{"compound": "gas-phase reaction Cd(OtBu)2 → Cd(OH)(OtBu) + Me2C=CH2", "method": "transition-state theory on r2SCAN-D4//PBE0-D3(BJ)", "remark": "not checked against measurements", "log10 of the high-pressure-limit rate constant in s⁻¹ at 200 °C": -10.9, "log10 of the high-pressure-limit rate constant in s⁻¹ at 300 °C": -6.5, "log10 of the high-pressure-limit rate constant in s⁻¹ at 400 °C": -3.4}
{"compound": "gas-phase reaction Hf(NHtBu)(OMe)3 → Hf(NH2)(OMe)3 + Me2C=CH2", "method": "transition-state theory on r2SCAN-D4//PBE0-D3(BJ)", "remark": "not checked against measurements", "log10 of the high-pressure-limit rate constant in s⁻¹ at 200 °C": -17.6, "log10 of the high-pressure-limit rate constant in s⁻¹ at 300 °C": -12.1, "log10 of the high-pressure-limit rate constant in s⁻¹ at 400 °C": -8.3}
{"compound": "the gas-phase reaction SiH3Cl → SiH2 + HCl", "method": "transition-state theory on ωB97M-V", "remark": "not checked against measurements; the saddle lies below the separated products", "log10 of the high-pressure-limit rate constant in s⁻¹ at 200 °C": -19.5, "log10 of the high-pressure-limit rate constant in s⁻¹ at 300 °C": -13.6, "log10 of the high-pressure-limit rate constant in s⁻¹ at 400 °C": -9.4}
{"compound": "gas-phase reaction Ge(OMe)2 → GeH(OMe) + HCHO", "method": "transition-state theory on CCSD(T)//PBE0-D3(BJ)", "remark": "not checked against measurements; the saddle lies below the separated products", "log10 of the high-pressure-limit rate constant in s⁻¹ at 200 °C": -5.7, "log10 of the high-pressure-limit rate constant in s⁻¹ at 300 °C": -2.4, "log10 of the high-pressure-limit rate constant in s⁻¹ at 400 °C": 0.0}